Calculations on the reaction O-[C10H23Si]* + Ru(EtCp)2 → O-Ru(EtCp)* + [C10H23Si]EtCp (Ru(EtCp)2 = bis(ethylcyclopentadienyl)ruthenium) at a full inhibitor layer of (dimethylamino)dimethyl(octyl)silane (bound by SiMe2(nOct)(NMe2) + H* → SiC10H23* + C2H7N; 0.7 per nm²) on methylated amorphous SiO2 (a model of SiOCH), with 2.8 Si-CH3 and 1.4 OH per nm² (1.45 nm² cell) with optB88-vdW//r2SCAN+rVV10 (remark: not checked against measurements; one patch of a glass that a learned potential made; the slab may have a lower form) yield a reaction energy (from the separated reactants to the adsorbed products) of 2.41 eV and a reaction energy (from the separated reactants to the separated products) of 3.73 eV.